Computed values

Crystal & Symmetry & Theory & Bulk modulus [GPa] \\
\hline
Zn14InGa3O20 & P2/m & PBEsol & 154 \\
BaCa2Ru2O7 & Cmc2_1 & r2SCAN & 161 \\
V2W4O17 & C2/m & r2SCAN & 51 \\
Cu2AlTe3 & Imm2 & r2SCAN & 57 \\
InAs3O9 & Pna2_1 & r2SCAN & 33 \\
Be4ON2 & R3m & r2SCAN+rVV10 & 223 \\
Sc6Hf2C7 & Fm-3m & r2SCAN & 158 \\
Zn5Se4S & R3m & r2SCAN & 67 \\
BaIn2O4 & Fd-3m & r2SCAN & 121 \\
TaGa2Al & I-4m2 & r2SCAN+rVV10 & 149 \\
Zr2CoAl3 & R-3m & r2SCAN & 125 \\
PtSiS & Pca2_1 & r2SCAN+rVV10 & 162 \\